When TaSnCaNaN4 in R3m, no. 160 is calculated with r2SCAN+rVV10, the magnetic moment is 0.00 μB/atom. We ran LDA on the (001) surface plane of Pd3Se4 in C2/m, no. 12 and found that its work function is 5.44 eV. We ran r2SCAN+rVV10 on Bi12LaSr15Br4 in I4/mmm, no. 139 and found that its formation energy is -1.23 eV/atom. When InS4 in I-4, no. 82 is calculated with HSE06, the magnetic moment is 0.00 μB/atom. When Ni2Co2Ca in I4/mmm, no. 139 is calculated with r²SCAN, the largest atomic moment is 1.94 μB, the magnetisation is 0.77 T, the size of the spin polarisation at Fermi level is 62 % and the lead of parallel spins over the best other order is 32 meV per magnetic atom. When Ge2SeS in Pmc2_1, no. 26 is calculated with rev-vdW-DF2, the magnetic moment is 0.00 μB/atom. We ran anisotropic Eliashberg theory in r2SCAN on AsS2 in P-3m1 (spin-orbit: if heavy) and found that its superconducting temperature by anisotropic Eliashberg theory in r2SCAN, with any correction for spin-orbit coupling is 9.1 K. When tantalum mononitride (TaN) in P-62m, no. 189 (spin-orbit: if heavy) is calculated with the bands' velocities (r2SCAN, with PBEsol's spin-orbit correction), the plasma energy in r2SCAN, with any correction for spin-orbit coupling is 3.20 eV. We ran HSE06 on SnAu6Ge3Si6P12 in R3m, no. 160 (temperature: 300) and found that its lattice thermal conductivity in its best direction at 300 K by the Boltzmann equation in HSE06 is 0.61 W/(m K), its mean lattice thermal conductivity with one isotope of each element at 300 K by the Boltzmann equation in HSE06 is 0.47 W/(m K), its share of the heat-carrying phonons' scattering that is by four-phonon collisions at 300 K by the Boltzmann equation in HSE06 is 20.1 %, its free path beyond which half of the heat is carried at 300 K by the Boltzmann equation in HSE06 is 1.4 nm, its lattice thermal conductivity along a at 300 K by the Boltzmann equation in HSE06 is 0.38 W/(m K) and its lattice thermal conductivity along b at 300 K by the Boltzmann equation in HSE06 is 0.38 W/(m K). We ran HSE06 on LaYB2O6 in Pmn2_1, no. 31 and found that its calculated band gap is 6.47 eV. We ran PBEsol on La2NaSi2SBr in R3m, no. 160 and found that its shear modulus is 20 GPa and its Young's modulus is 52 GPa. In the lab, WO2 (P21/c) shows a density of 10.8 g/cm³. When tungsten(IV) oxide (WO2) in P6_3/mmc, no. 194 is calculated with r2SCAN+U, the density is 9.95 g/cm³ and the energy above competing phases is 163 meV/atom.